Simulation summary

α-thorium disilicide, (107)-oriented surface by PBEsol -> work function 3.81 eV
Sc4TlS2 in Cmcm, (130)-oriented surface by r2SCAN+rVV10 -> surface energy per unit area 1.06 J/m2
ScGeTe4 in Cmc21 by r2SCAN+rVV10 -> degree of elongation of the equilibrium particle shape 1.67, Wulff shape flatness 1.489, percentage of total facet area from the dominant form in the equilibrium morphology 34 %, ⟨γ⟩_Wulff 0.30 J/m2, energy of formation of a 5 nm nanocrystal -0.493 eV per atom, degree of sphericity of the equilibrium crystal habit 0.86
C40 tungsten disilicide by r²SCAN -> density 9.96 g/cm³, energy relative to competing phases 72 meV/atom, cohesive energy (E_coh) 6.01 eV per atom [observed: density 10.12 g/cm³ (CrSi2 type (C40), X-ray density)]